Simulation summary

Within r2SCAN+rVV10, a free-standing (-101) film of 8 cation layers cut from monoclinic (P21/c) HfO2 (with 1 NH3 taken up on each face per 35 Å² cell) (remark: not checked against measurements; sensitive to the arrangement of H; the k-mesh can miss a band edge) is found to have a depth of the bulk conduction band minimum below the higher of the two surface vacuum levels of 1.84 eV and an E_vac − E_CBM(bulk) at the face with the lower vacuum level of 1.05 eV.